Simulation summary

- ZnCu2 (I4/mmm): r²SCAN volume 12.2 Å³/atom